PBE predicts that orthorhombic NiPdPtCr (No. 65) has a magnetic moment of 0.6 μB/atom. PBEsol predicts that Al4HfZrC5 (R3m) (+1% biaxial strain in the (0001) plane) has a D(E) averaged from about 0.4 eV below to about 0.4 eV above EF of 0.167 states/eV per atom, an energy relative to the unstrained structure of 3.393 meV per atom and a mean in-plane normal stress in the tension-positive convention of 4.595 GPa. PBE+U gives La2CrFeO6 (P21/c) an atomic volume of 12 Å³ per atom. PBE gives tetragonal BiLaK (No. 139) a D(E) averaged from about 0.2 eV below to about 0.2 eV above EF of 0.632 states/eV per atom. PBEsol predicts that monoclinic Ge3Sb2Se3Te3 (No. 12) has a minimum first-shell distance around Te of 2.874 Å and a maximum distance from Te to its first-shell neighbors of 3.022 Å. Stillinger-Weber (force field) predicts that HgZnTe2 (P3m1) (+1.5% uniaxial strain along [0001], other dimensions held) (remark: without LO-TO splitting) has a highest Γ-point phonon frequency of 262 cm-1. PBE gives monoclinic SnAl3Mg10 (No. 8) an average Sn-site bond length (10 nearest neighbors) of 3.054 Å. PET-OMat-S (machine-learned potential) predicts that tetragonal GeCuTe2 (No. 123) has a B0 of 55 GPa.